Formula	Space group	System	Functional	Remark	ΔH_f [eV atom⁻¹]
ordered Mg₀.₂₅Zn₀.₅Cd₀.₂₅O	Pm, no. 6	-	WC	-	-1.68
Co₃Ge₅Ni₅Si₃	Pm, no. 6	-	SevenNet-0 (machine-learned potential)	-	-0.38
CaH₉Re	P6₃/mmc, no. 194	-	r2SCAN	doubtful: it includes the strain energy of another functional's geometry	-0.27
zirconium(IV) molybdate	P3̄m1, no. 164	2D sheet, number of layers: 1	LDA	doubtful: it includes the strain energy of another functional's geometry	-2.56
ordered Mg₀.₁₂₅Cd₀.₁₂₅Zn₀.₇₅O	Pm, no. 6	-	r2SCAN	-	-1.74
Ga3AlO6	R3	-	r2SCAN+rVV10	doubtful: it includes the strain energy of another functional's geometry	-2.47
Sb₂SnTe₄	R3̄m, no. 166	2D sheet, number of layers: 1	rev-vdW-DF2	-	-0.13
rhombohedral cesium trichlorogermanate	R3m, no. 160	-	r2SCAN	-	-1.53